Computed values

According to DFT-r2SCAN, an O atom (bonded to 2 In and 1 Ga; 3.81 Å from the defect) at interstitial H (charge +1; as a hydroxyl; nearest metals Ga at 2.3 Å, In at 2.8 Å, In at 2.9 Å, In at 3.2 Å and In at 3.3 Å) in amorphous InGaZnO4 of low density (5.53 g/cm³) (remark: such values missed their lab check; a learned potential made the glass) has a C_Q(¹⁷O) of 6.03 MHz and an electric field gradient asymmetry parameter of 0.41.

According to transition-state theory on ωB97M-V//r2SCAN+rVV10, the reaction O-[C4H12NSi]* + AlMe3 → O-AlMe2* + [C4H12NSi]Me (AlMe3 = trimethylaluminium) at a full inhibitor layer of bis(dimethylamino)dimethylsilane (bound by SiMe2(NMe2)2 + H* → SiC4H12N* + C2H7N; 2.1 per nm²), less one molecule per cell, on amorphous SiO$_{2}$ with 4.1 OH per 100 Å² of surface (in-plane cell area 1.45 nm², pressure of the gas 10 Pa) (remark: not checked against measurements; one patch of a glass that a learned potential made; the reference layer relaxed to a lower form; the slab has a lower form; with estimated vibrations) has a common logarithm of the net per-site reaction rate in s⁻¹ at 150 °C, competition from other reactions ignored of -12.2, a common logarithm of the net per-site reaction rate in s⁻¹ at 250 °C, competition from other reactions ignored of -9.7 and a common logarithm of the net per-site reaction rate in s⁻¹ at 350 °C, competition from other reactions ignored of -8.1.